First-principles data

Calculations on Se replacing As (next to 4 In) in Al1 As2 In3 P2 (space group P3m1) (1 of 8 replaced) with PET-OMAD-S (machine-learned potential) yield a substitution energy of -0.53 eV.
Calculations on Ti$_2$CF$_2$ MXene with r2SCAN yield a theoretical band gap of 0.00 eV.
With r2SCAN, we obtain for K2RbAg3O6 (space group P2/m) a density of 4.966 g/cm³, a mean distance to the nearest neighbour of 2.215 Å, a lattice constant a of 4.740 Å, a lattice constant b of 5.925 Å, a lattice constant c of 7.018 Å and a β of the conventional cell of 98.33 °.
Calculations on the (11$\bar{2}$0) face of Ba1 La1 P2 Pd2 (space group P$\bar{3}$m1) (slab thickness = 4.2 Å) with HSE06 (remark: doubtful: it includes the strain energy of another functional's geometry) yield a surface energy of 1.03 J/m2.